Calculated properties

Sn₃GeTe₄ in P2/c by rev-vdW-DF2 (remark: doubtful: it includes the strain energy of another functional's geometry) → formation energy -0.25 eV/atom
CoPdNi₃ in Imm2 by MACE-MPA-0 (machine-learned potential) → formation energy 0.04 eV/atom
Bi₄SnSe₄ in C2/m by DFT-PBEsol → formation energy -0.22 eV/atom
Nb₃WPt₈ in Immm by LAK (remark: doubtful: it includes the strain energy of another functional's geometry) → formation energy -0.60 eV/atom